## bare tetragonal SrTiO3(001), TiO2-ended, ordered monolayer of the thiol C8H18S (R-SH → RS* + H*, R = octyl, H* on a surface anion)
optB88-vdW on rev-vdW-DF2 geometries results
remark: not checked against measurements; a small difference, which magnifies errors; at one density or more, protons moved, so the layer isn't quite the equation's product
reaction energy per additional molecule as coverage goes from 3.30 to 4.95 nm⁻² (negative if favourable): -2.0 eV

## bare (101)-oriented anatase TiO2 substrate, ordered monolayer of the thiol C11H25NS (R-SH → RS* + H*, R = 11-aminoundecyl, H* on a surface anion)
optB88-vdW on rev-vdW-DF2 geometries results
remark: not checked against measurements; a small difference, which magnifies errors; at one density or more, protons moved, so the layer isn't quite the equation's product
reaction energy per additional molecule as coverage goes from 2.58 to 3.45 nm⁻² (negative if favourable): -1.9 eV
reaction energy per additional molecule as coverage goes from 3.45 to 5.17 nm⁻² (negative if favourable): -2.3 eV

## bare (111)-oriented platinum surface, ordered monolayer of the phosphonic acid C6H7O3P (R-PO(OH)2 → RPO3H* + ½ H2, R = phenyl)
optB88-vdW on rev-vdW-DF2 geometries results
remark: not checked against measurements; a small difference, which magnifies errors; at one density or more, includes a rearrangement of the surface
reaction energy per additional molecule as coverage goes from 4.28 to 5.00 nm⁻² (negative if favourable): -1.9 eV

## bare Al(111), ordered monolayer of the sulfonic acid C18H38O3S (R-SO3H → RSO3* + ½ H2, R = octadecyl)
r2SCAN+rVV10 on rev-vdW-DF2 geometries results
remark: not checked against measurements; a thicker slab binds a little more weakly; a small difference, which magnifies errors
reaction energy per additional molecule as coverage goes from 3.63 to 4.15 nm⁻² (negative if favourable): -3.3 eV
reaction energy per additional molecule as coverage goes from 4.15 to 4.84 nm⁻² (negative if favourable): -3.2 eV

## ZrO2(-111) (monoclinic, clean surface), ordered monolayer of the thiol C11H25NS (R-SH → RS* + H*, R = 11-aminoundecyl, H* on a surface anion)
BEEF-vdW on rev-vdW-DF2 geometries results
remark: not checked against measurements; a small difference, which magnifies errors; at one density or more, protons moved, so the layer isn't quite the equation's product
reaction energy per additional molecule as coverage goes from 2.25 to 4.51 nm⁻² (negative if favourable): -0.8 eV

## pristine Ta-terminated θ-TaN (0001) surface, ordered monolayer of the amine C4H11N (R-NH2 → RNH2*, R = butyl)
r2SCAN+rVV10 on rev-vdW-DF2 geometries results
remark: not checked against measurements; the uncoated surface has a lower, rebuilt form; a small difference, which magnifies errors
reaction energy per additional molecule as coverage goes from 3.84 to 4.48 nm⁻² (negative if favourable): -1.1 eV
reaction energy per additional molecule as coverage goes from 4.48 to 5.38 nm⁻² (negative if favourable): -1.0 eV

## bare (111)-oriented silver surface, ordered monolayer of the phosphonic acid C11H23O3P (R-PO(OH)2 → RPO3H* + ½ H2, R = undec-10-enyl)
rev-vdW-DF2 results
remark: not checked against measurements; a small difference, which magnifies errors
reaction energy per additional molecule as coverage goes from 3.47 to 3.97 nm⁻² (negative if favourable): -2.2 eV
reaction energy per additional molecule as coverage goes from 3.97 to 4.63 nm⁻² (negative if favourable): -1.4 eV

## bare wurtzite ZnO(10-10), ordered monolayer of the phosphonic acid C12H24F3O3P (R-PO(OH)2 → RPO3H* + H*, R = 12,12,12-trifluorododecyl, H* on a surface anion)
rev-vdW-DF2 results
remark: not checked against measurements; a small difference, which magnifies errors; at one density or more, protons moved, so the layer isn't quite the equation's product
reaction energy per additional molecule as coverage goes from 2.39 to 2.98 nm⁻² (negative if favourable): -4.3 eV
reaction energy per additional molecule as coverage goes from 2.98 to 3.98 nm⁻² (negative if favourable): -2.9 eV

## pristine GaN(10-10), ordered monolayer of the phosphonic acid C12H24F3O3P (R-PO(OH)2 → RPO3H* + H*, R = 12,12,12-trifluorododecyl, H* on a surface anion)
rev-vdW-DF2 results
remark: not checked against measurements; a small difference, which magnifies errors; at one density or more, protons moved, so the layer isn't quite the equation's product
reaction energy per additional molecule as coverage goes from 2.43 to 3.04 nm⁻² (negative if favourable): -6.4 eV
reaction energy per additional molecule as coverage goes from 3.04 to 4.06 nm⁻² (negative if favourable): -2.5 eV

## bare (111)-oriented iridium surface, ordered monolayer of C6H6O (R-OH → RO* + ½ H2, R = phenyl)
optB88-vdW on rev-vdW-DF2 geometries results
remark: not checked against measurements; a thicker slab probably binds a little more strongly; a small difference, which magnifies errors
reaction energy per additional molecule as coverage goes from 4.49 to 5.24 nm⁻² (negative if favourable): 0.4 eV

## HfO2(001) (monoclinic, clean surface), ordered monolayer of the carboxylic acid C7H5F9O2 (R-COOH → RCOO* + H*, R = 1H,1H,2H,2H-perfluorohexyl, H* on a surface anion)
optB88-vdW on rev-vdW-DF2 geometries results
remark: not checked against measurements; the surface may rebuild to a lower form; a small difference, which magnifies errors; at one density or more, includes a rearrangement of the surface
reaction energy per additional molecule as coverage goes from 1.90 to 2.53 nm⁻² (negative if favourable): -2.8 eV
reaction energy per additional molecule as coverage goes from 2.53 to 3.79 nm⁻² (negative if favourable): -2.6 eV

## pristine RuAl(110), ordered monolayer of the sulfonic acid C8H18O3S (R-SO3H → RSO3* + ½ H2, R = octyl)
rev-vdW-DF2 results
remark: not checked against measurements; r2SCAN+rVV10's magnetism here may be an artefact; a small difference, which magnifies errors
reaction energy per additional molecule as coverage goes from 3.19 to 3.99 nm⁻² (negative if favourable): -2.5 eV

## bare ZrN(100), ordered monolayer of the phosphonic acid C18H39O3P (R-PO(OH)2 → RPO3H* + ½ H2, R = octadecyl)
rev-vdW-DF2 results
remark: not checked against measurements; a small difference, which magnifies errors
reaction energy per additional molecule as coverage goes from 3.18 to 3.82 nm⁻² (negative if favourable): -5.8 eV
reaction energy per additional molecule as coverage goes from 3.82 to 4.77 nm⁻² (negative if favourable): -5.0 eV

## bare (111)-oriented gold surface, ordered monolayer of the phosphonic acid C11H23O3P (R-PO(OH)2 → RPO3H* + ½ H2, R = undec-10-enyl)
optB88-vdW on rev-vdW-DF2 geometries results
remark: not checked against measurements; without the herringbone reconstruction; a small difference, which magnifies errors
reaction energy per additional molecule as coverage goes from 3.43 to 3.92 nm⁻² (negative if favourable): -1.4 eV
reaction energy per additional molecule as coverage goes from 3.92 to 4.58 nm⁻² (negative if favourable): -2.3 eV

## pristine AlN(10-10), ordered monolayer of the carboxylic acid C9H18O2 (R-COOH → RCOO* + H*, R = octyl, H* on a surface anion)
optB88-vdW on rev-vdW-DF2 geometries results
remark: not checked against measurements; a small difference, which magnifies errors
reaction energy per additional molecule as coverage goes from 2.59 to 3.24 nm⁻² (negative if favourable): -5.8 eV
reaction energy per additional molecule as coverage goes from 3.24 to 4.32 nm⁻² (negative if favourable): -3.3 eV

## pristine RuO2(110), ordered monolayer of the phosphonic acid C18H39O3P (R-PO(OH)2 → RPO3H* + H*, R = octadecyl, H* on a surface anion)
BEEF-vdW on rev-vdW-DF2 geometries results
remark: not checked against measurements; r2SCAN+rVV10's magnetism here may be an artefact; a small difference, which magnifies errors; at one density or more, not every molecule is bonded to the surface; at one density or more, protons moved, so the layer isn't quite the equation's product; at one density or more, without spin, though the layer may be magnetic; at one density or more, a proton has passed between the heads, so the equation gives their average form
reaction energy per additional molecule as coverage goes from 3.40 to 5.10 nm⁻² (negative if favourable): -2.1 eV

## bare (110)-oriented molybdenum surface, ordered monolayer of the phosphonic acid C11H26NO3P (R-PO(OH)2 → RPO3H* + ½ H2, R = 11-aminoundecyl)
rev-vdW-DF2 results
remark: not checked against measurements; a small difference, which magnifies errors
reaction energy per additional molecule as coverage goes from 3.58 to 4.09 nm⁻² (negative if favourable): -4.2 eV
reaction energy per additional molecule as coverage goes from 4.09 to 4.77 nm⁻² (negative if favourable): -4.5 eV

## H-terminated Si(110) (one H per surface Si atom), ordered monolayer of the alkene C8H8 (Si-H* + R-CH=CH2 → Si-CH2CH2R*, R = phenyl)
rev-vdW-DF2 results
remark: not checked against measurements; a small difference, which magnifies errors
reaction energy per additional molecule as coverage goes from 3.19 to 4.79 nm⁻² (negative if favourable): -1.6 eV

## pristine NiAl(110), ordered monolayer of the carboxylic acid C5H10O2 (R-COOH → RCOO* + ½ H2, R = butyl)
rev-vdW-DF2 results
remark: not checked against measurements; a small difference, which magnifies errors
reaction energy per additional molecule as coverage goes from 3.46 to 4.33 nm⁻² (negative if favourable): -2.0 eV

## uncovered (0001) surface of the hexagonal phase of La2O3, ordered monolayer of the phosphonic acid C12H27O3P (R-PO(OH)2 → RPO3H* + H*, R = dodecyl, H* on a surface anion)
optB88-vdW on rev-vdW-DF2 geometries results
remark: not checked against measurements; a small difference, which magnifies errors; at one density or more, protons moved, so the layer isn't quite the equation's product; at one density or more, includes a rearrangement of the surface
reaction energy per additional molecule as coverage goes from 2.99 to 3.74 nm⁻² (negative if favourable): -4.7 eV
reaction energy per additional molecule as coverage goes from 3.74 to 4.99 nm⁻² (negative if favourable): -0.2 eV

## uncoated beta-Mo2N(001), ordered monolayer of the thiol C12H26S (R-SH → RS* + ½ H2, R = dodecyl)
BEEF-vdW on rev-vdW-DF2 geometries results
remark: not checked against measurements; r2SCAN+rVV10's magnetism here may be an artefact; the uncoated surface has a lower, rebuilt form; a small difference, which magnifies errors
reaction energy per additional molecule as coverage goes from 3.69 to 5.54 nm⁻² (negative if favourable): -1.7 eV

## bare Ta(110), ordered monolayer of the phosphonic acid C4H11O3P (R-PO(OH)2 → RPO3H* + ½ H2, R = butyl)
r2SCAN+rVV10 on rev-vdW-DF2 geometries results
remark: not checked against measurements; a small difference, which magnifies errors
reaction energy per additional molecule as coverage goes from 4.35 to 5.21 nm⁻² (negative if favourable): -3.2 eV

## bare Ni(111), ordered monolayer of the carboxylic acid C12H24O2 (R-COOH → RCOO* + ½ H2, R = undecyl)
optB88-vdW on rev-vdW-DF2 geometries results
remark: not checked against measurements; a small difference, which magnifies errors
reaction energy per additional molecule as coverage goes from 3.85 to 4.81 nm⁻² (negative if favourable): -2.4 eV
reaction energy per additional molecule as coverage goes from 4.81 to 5.50 nm⁻² (negative if favourable): -1.9 eV

## bare (0001)-oriented cobalt surface, ordered monolayer of the phosphonic acid C12H24F3O3P (R-PO(OH)2 → RPO3H* + ½ H2, R = 12,12,12-trifluorododecyl)
rev-vdW-DF2 results
remark: not checked against measurements; a small difference, which magnifies errors
reaction energy per additional molecule as coverage goes from 3.17 to 3.81 nm⁻² (negative if favourable): -2.7 eV
reaction energy per additional molecule as coverage goes from 3.81 to 4.76 nm⁻² (negative if favourable): -2.6 eV